Computed values

compound; space group; method; average S-site bond length (first coordination sphere) [Å]
C₄H₇N₃S₂; P2₁/c; HSE06+D3; 1.682